Computed values

[r2SCAN+U] Li3MnCr2O6 in P-1: modulus of rigidity = 77 GPa, Young's modulus = 192 GPa
[DFT (r2SCAN)] LaNiTeO6 in C2: cell volume per atom = 13 A^3/atom
[hybrid DFT (HSE06)] Sr2MgUO6 in P21/c: calculated minimum direct energy gap = 4.04 eV
[DFT (r2SCAN)] monoclinic Zn₈Y₂Ba₂O₁₃ in Cm, No. 8: ρ = 5.53 g/cm3, energy relative to competing phases = 45 meV atom⁻¹, crystal binding energy relative to isolated atoms = 4.68 eV/atom
[DFT (r2SCAN)] cubic PdAsSe in P2₁3, No. 198: bulk modulus = 104 GPa
[DFT (r2SCAN)] monoclinic PbGaSr₂N in P2₁/m, No. 11, V_N×: net moment change per monovacancy (ΔM_vac) = 0.00 Bohr magnetons
[hybrid DFT (HSE06)] ZnNi9O10 in P-1: calculated energy band gap = 4.1 eV
[DFT (r2SCAN)] tetragonal Al₂₄AgTi₇ in P4/mmm, No. 123, dilute Ag solute: solution energy E_sol of the solute = 0.48 eV, E_sol(dopant) at the solubility limit = 0.56 eV, impurity relaxation volume Ω_rel = 2.8 Å3